Computed values

GaCuTi₄ (I422) by DFT (PBEsol) -> ΔEf -0.17 eV atom⁻¹
Mn₃Sr₂As₂O₂ (I4̄m2) by vdW-DF (remark: doubtful: it includes the strain energy of another functional's geometry) -> ΔEf -1.55 eV atom⁻¹
CaOBr (C2/m) by rVV10 -> ΔEf -2.25 eV atom⁻¹
In₃Al₃Fe₄Mn₂ (I4/mmm) by DFT-LDA (remark: doubtful: it includes the strain energy of another functional's geometry) -> ΔEf 0.17 eV atom⁻¹
Mo₈SiGe₃ (P422) by hybrid DFT (HSE06) -> ΔEf -0.02 eV atom⁻¹
Zn₃Be₃SeTe₅ (P3m1) by DFT-LDA (remark: doubtful: it includes the strain energy of another functional's geometry) -> ΔEf -0.39 eV atom⁻¹
Mg4PdIn (I422) by DFT (r2SCAN) -> ΔEf -0.29 eV atom⁻¹
MgCa₄ (I4/m) by DFT (PBEsol) -> ΔEf -0.02 eV atom⁻¹